Q: What does HSE06 ΔSCF on r2SCAN+rVV10 geometries give for a C atom (in C2H8NOSi; bonded to 3 H and N; one of 2 alike) of the adsorbed product of the step O-SiH(NMe2)2* + H2O → O-SiH(NMe2)(OH)* + HNMe2 (earlier: SiH(NMe2)3 binds at O-H and loses NMe2 as HNMe2) on α-cristobalite SiO2(101) with 4.9 single silanols per nm² (coverage 0.61 per nm²) (remark: its lab check passed, but had no case like this; the product may have lower forms)?
A: The C 1s core-level binding energy (CLBE, from the surface's pre-adsorption vacuum level, aligned to one measured peak) is 291.31 eV.